According to r²SCAN+rVV10, MnMg3Te4 (space group Pmn2_1, #31) (temp. 300 K) has a frequency at which the normalised accumulated lattice thermal conductivity for 100 nm crystallites reaches 50% of 45 cm^-1 and a frequency at which the normalised accumulated lattice thermal conductivity for 100 nm crystallites reaches 90% of 83 cm^-1.